Simulation summary

- GaV$_3$O$_9$ [C2/c]: r2SCAN+U high-frequency relative permittivity 3.81, frequency of the lowest-lying optical mode 39 cm^-1, highest zone-centre phonon wavenumber with the longitudinal-optical (LO) correction 1055 cm^-1, refractive index for light polarised along the slowest principal axis 1.98, largest principal component of the Born dynamical charge on vanadium 5.10 e